DFT results

tetragonal RuCaSr<sub>2</sub>S<sub>6</sub> (space group I4/m, #87) was studied in r2SCAN meta-GGA (remark: without LO-TO splitting), where its ω<sub>max</sub>(Γ) equals 417 1/cm.
trigonal Cr<sub>6</sub>N (space group P-31m, #162) (on the lattice of Cr6O) was studied in DFT (PBEsol), where its density of electronic states g(E) within roughly 0.2 eV on either side of the Fermi level equals 1.131 states/eV per atom.